Computed values

## PSeCl (P21/m), on the lattice of AsSeCl
HSE06+D3(BJ) results
calculated minimum vertical band gap: 1.141 eV
median ħω of optical transitions: 4.776 eV

## Ru₄Ni₅ (I4/mmm, tetragonal)
r2SCAN+rVV10 results
volume: 11.8 Å³ per atom

## Bi2InS4I (C2/m), +3% biaxial strain in the (001) plane, other dimensions held
PBEsol results
m_e*: 0.37 m_0

## SrAg₄Zn (P-6m2, hexagonal), (0001) biaxial strain, ε = +2%
HISS results
strain-induced change in total energy: 4.697 meV/atom
⟨σ_∥⟩ (tension positive): 1.355 GPa

## TiNbPd4 (C2/m)
MACE-MPA-0 (machine-learned potential) results
volume: 15.8 Å³ per atom

## MgBeSe2 (P3m1)
PET-MAD-S 1.6 (machine-learned potential) results
volume: 21.6 Å³ per atom

## monoclinic BaBiO3 (C2/m), +3% uniaxial strain along [001], other dimensions held
PBEsol results
strain-induced change in total energy: 9.151 meV/atom
uniaxial tensile stress (negative in compression): 5.841 GPa

## NaAgO2 (Cmcm)
HLE17 results
m_h* (harmonic average over directions): 2.481 m_0

## LaZnAl2Si (I4mm)
HSE06 results
density of states within about 0.2 eV of the Fermi energy: 0.398 states/eV per atom

## GaAl₃P₃As (R3m, rhombohedral), fixed GaAl₃P₃Sb cell
HISS+SOC results
m_e*: 0.33 m_0

## NbMoSi (Pnma, orthorhombic)
PET-OMat-S (machine-learned potential) results
volume: 15.7 Å³ per atom

## Ni₃Ga (I4/mmm, tetragonal), under uniaxial strain of +0.75% in the [110] direction
PET-MAD-S 1.6 (machine-learned potential) results
strain-induced change in total energy: 0.314 meV/atom
uniaxial tensile stress (negative in compression): 1.273 GPa